Simulation summary

| Formula | Symmetry | Case | Theory | Remark | Result |
|---|---|---|---|---|---|
| amorphous Al2O3 capacitor with W(110) electrodes and 6.2 excess O atoms per nm² | - | W atom (bonded to 2 O at 2.06 to 2.14 Å, 1 N at 2.13 Å and 6 W at 2.69 to 3.24 Å; bonded to the added N; in the electrode's outer plane) at N on O's site (1.2 Å outside the electrode's outer plane) in a stack | LAK ΔSCF on r2SCAN geometries | atoms' shifts narrowly missed their lab check; one small model of the interface; the stack has a lower, rebuilt form | W 4f core-level shift (CLS) referenced to the same atom in the defect-free cell -0.08 eV |
| α-AlF3(01-12) carrying one AlF3 adspecies | - | ligand transfer F* + SOCl2 → Cl* + SOFCl, which hands Cl to the added Al atom (originally bonded to 5 F), 1.92 nm² surface cell | transition-state theory on HSE06-D3(BJ)//r2SCAN+rVV10 | r2SCAN+rVV10 missed its lab check on barriers; a lower path may exist; the barrier may be largely the molecule's release from another site | log10 of the rate per empty site in s⁻¹ for gas-phase reactant at 1 Torr crossing the barrier at 350 °C -10.2; log10 of the rate constant (s⁻¹) from the adsorbed state at 150 °C -19.4; log10 of the rate constant (s⁻¹) from the adsorbed state at 250 °C -13.1; log10 of the rate constant (s⁻¹) from the adsorbed state at 350 °C -8.8 |
| (101) face of alpha-cristobalite SiO2 carrying 4.9 hydroxyls per square nanometre as single silanols | - | Al atom (bonded to 3 C, and to O of the surface) of intact adsorbed Al(iPr)3, coverage = 0.61/nm2 | r2SCAN ΔSCF on r2SCAN+rVV10 geometries | its lab check passed, but had no case like this; its calibration, in a metal, may not carry over | Al 2p3/2 BE (vs. E_vac of the adsorbate-free surface, one-point calibration to experiment) 77.35 eV |
| amorphous In-Ga-Zn oxide (In:Ga:Zn = 2:3:1) | - | O atom (bonded to 2 In and 1 Ga at 1.85 to 2.14 Å), defect-free, quenched sample 7 | DFT (r2SCAN) | such values missed their lab check; a learned potential made the glass | ¹⁷O QCC (C_Q) 4.30 MHz; η (EFG) 0.27 |
| HfZrO4 | Pc | Sc on Hf's site next to Ta on Hf's site, polar orthorhombic phase, Hf and Zr in alternate (001) planes, charge +1, spin 1/2, about C1 symmetry, nucleus: Ta with 7 O at 1.92 to 2.24 Å, part of the defect, 4.35 Å from the atom with the most spin | DD-PBE0 on HSE06 geometries | transition-metal guests' couplings missed their lab check; the isotropic part lacks core polarization | anisotropic hf constant b(¹⁸¹Ta) (defined by A∥ = a + 2b) 0.74 MHz |
| amorphous In2O3 | - | O atom (bonded to 4 In; 2.71 Å from the defect) at an O vacancy holding one H (charge +1; as H on metal; the missing O was bonded to 4 In; nearest metals In at 2.0 Å, In at 2.3 Å, In at 2.4 Å, In at 2.8 Å and In at 4.0 Å) | DFT (r2SCAN) | such values missed their lab check; a learned potential made the glass | ¹⁷O QCC (C_Q) 2.07 MHz; η (EFG) 0.69 |
| elementary step Rh(CH2CHCH2)2* + O* → Rh(CH2CHCH2)* + CH2CH(CH2)O* on Rh(100) | - | - | harmonic transition-state theory on RPBE//rev-vdW-DF2 | only an estimate, as no saddle converged | log10 of the forward rate constant in site⁻¹ s⁻¹ at 200 °C and unit coverages 0.4; log10 of the forward rate constant in site⁻¹ s⁻¹ at 300 °C and unit coverages 2.4; log10 of the forward rate constant in site⁻¹ s⁻¹ at 400 °C and unit coverages 3.9; log₁₀(k_−1/s⁻¹), reverse step, per site with θ = 1 for each reacting adsorbate, T = 300 °C 8.0 |
| non-crystalline In–Ga–Zn oxide with [In]:[Ga]:[Zn] = 2:1:3 | - | Zn atom (bonded to 5 O; 3.38 Å from the defect) at an O vacancy holding one H (charge -1; as H on metal; the missing O was bonded to 2 In and 2 Zn; nearest metals Zn at 1.7 Å, In at 1.8 Å, Zn at 2.0 Å, In at 2.4 Å and In at 3.5 Å) | DFT (r2SCAN) | not checked against measurements; a learned potential made the glass; it may ionize in a larger cell; metals trap two of the electrons, and in HSE06 such forms are almost never as stable as charge +1; without the cell's charged background, about 0.2 eV higher per unit of positive charge; with the core hole its sign may differ | Zn 1s BE shift (initial state only) vs. mean Zn BE of the defect-free film 0.23 eV; initial-state zinc 1s core-electron binding energy minus that of the same atom without the defect 0.14 eV |
| bulk diffusion of H in Mo | - | - | RPBE+D4 | the same calculation in r2SCAN missed its lab check | Arrhenius activation energy for diffusion, including any point-defect formation term 0.15 eV |
| germanium | - | P_Ge–Sb_Ge center, charge-state-specific ground-state geometry | hybrid DFT (HSE06) | the pair may not be bound | formation energy change ΔE_form at the VBM for defect charge +2 and a -1.5% hydrostatic change in cell volume 69 meV; formation energy change ΔE_form at the VBM for defect charge +2 and a +1.5% hydrostatic change in cell volume -67 meV; formation energy relative to the unstrained crystal at -2% biaxial strain in the (001) plane, most stable orientation, defect charge +2, Fermi energy at the valence band edge 317 meV; formation energy relative to the unstrained crystal at +2% biaxial strain in the (001) plane, most stable orientation, defect charge +2, Fermi energy at the valence band edge 234 meV; formation enthalpy change of the defect in charge state +2 with uniaxial loading along [110] to -1% strain, preferred orientation, Fermi energy at the valence-band edge 164 meV; formation enthalpy change of the defect in charge state +2 with uniaxial loading along [110] to +1% strain, preferred orientation, Fermi energy at the valence-band edge 58 meV |
| non-crystalline InGaZnO4 | - | In atom (neighbours O at 2.09, 2.10, 2.12, 2.13 and 2.22 Å; nearest metal Zn at 2.91 Å; 5.07 Å from the defect) at an O vacancy holding one H (charge 0; as H on metal; the missing O was bonded to 1 Ga and 2 Zn; nearest metals Ga at 1.9 Å, Zn at 1.9 Å, Zn at 2.2 Å, Zn at 3.4 Å and Ga at 3.8 Å) | HSE06 on r2SCAN geometries | not checked against measurements; a learned potential made the glass; it may ionize in a larger cell; this method's Ga and In couplings were 30 to 70% too small in two measured radicals; the isotropic part lacks core polarization; this form is never the stable one in HSE06 | ¹¹⁵In Fermi contact hyperfine coupling 203 MHz; ¹¹⁵In A-tensor principal value (smallest by absolute value) 199 MHz; principal ¹¹⁵In hyperfine coupling constant of intermediate magnitude 199 MHz; largest-magnitude principal value of the ¹¹⁵In hyperfine tensor 210 MHz |
| bare β-Si3N4 (0001) surface | - | N atom (bonded to 2 C and Hf, and to Si of the surface; one of 2 alike) of intact adsorbed HfCp(NMe2)3, coverage = 0.67/nm2 | r2SCAN ΔSCF on r2SCAN+rVV10 geometries | its lab check passed, but had no case like this; the surface is metastable, as it has a lower form; partly dissociated, with a bond stretched by over 18%; at best metastable, as a reacted form is lower | N 1s BE (vs. E_vac of the adsorbate-free surface, one-point calibration to experiment) 404.77 eV; binding energy offset of the nitrogen 1s photoemission peak from the substrate's own peak 2.13 eV; N 1s CLS in the initial-state approximation, relative to the substrate peak 1.93 eV; final-state term of ΔE_B(N 1s) relative to the substrate peak 0.20 eV |
| non-crystalline In–Ga–Zn oxide with [In]:[Ga]:[Zn] = 1:3:6 | - | O atom (bonded to 1 Ga and 2 Zn at 1.85 to 1.97 Å) (the lower in coupling of 2 such), defect-free, melt-quenched sample 6 | HSE06 on r2SCAN geometries | such values missed their lab check; a learned potential made the glass | ¹⁷O QCC (C_Q) 3.63 MHz |
| hydroxylated h-La2O3(0001) (10.0 OH nm⁻²) | - | band of the bend of OH bonded to three La (mixed with the antisymmetric La-O stretch of O bonded to Hf and three La; skeletal bend at La bonded to eight O; the 4th highest in wavenumber of 4 such; one mode per cell) at the reacting site before the step O-H* + O-HfCl3* → (O)2HfCl2* + HCl (earlier: HfCl4 binds at O-H and loses Cl as HCl), cell area 1.2 nm² | DFT-PBEsol | not checked against measurements; one of several forms of this termination; less sure, as it couples to atoms that were held | I_IR per cell (E ⊥ surface) 0.9 km/mol |
| C at the Σ19 (116)[1-10] symmetric tilt grain boundary in bcc W | - | 1.62 solute atoms per nm² | DFT (r2SCAN) | this method missed its lab check | solute segregation energy from its most stable site in bulk W to the most favourable segregation site (negative for exothermic segregation) -2.85 eV |
| diffusion of the pair of substitutional Cu and a vacancy on Si sites along the Σ11 (113)[1-10] symmetric tilt grain boundary in fluorite CoSi2 | - | - | DFT (r2SCAN) | not checked against measurements | defect formation energy at the boundary minus that of the same defect in bulk CoSi2 -3.02 eV |